Computed values

crystal, space group, case, theory, theoretical bandgap energy [eV], observed
cubic HfZn7, Fm-3m, -, HSE06, 0.00, -
rhombohedral SrLa2SnO6, R3, -1% equibiaxial strain in (0001), DD-PBE0, 5.70, -
rhombohedral Al2PAs, R3m, -2.4% equibiaxial strain in (10-10), mBEEF, 1.70, -
CsAlS2, C2/c, -, PBEsol, 3.47, -
CoGe2, C2/m, +1% biaxial strain in the (001) plane, LDA, 0.00, "unstrained CoGe2 (phase not stated): band gap = 0 eV (metallic, no gap)"
orthorhombic Ge2SnSiO8, Pmmm, [001] axis strained uniaxially by -2%, GLLB-SC, 3.83, -
Nb2CSb MAX phase, P63/mmc, -, HISS, 0.00, -
trigonal GeSi5, P-3m1, -, LAK, 0.83, -
monoclinic Al2InGaSe2S2, Cm, Cm atomic arrangement with 67% mixed pairs, r2SCANh, 2.35, -
cubic LiPd2, Fd-3m, -, HSE06, 0.00, -
rhombohedral LaHI2, R3m, -, RS-DDH, 4.24, -
orthorhombic MoCu, Pmma, -, WC, 0.00, -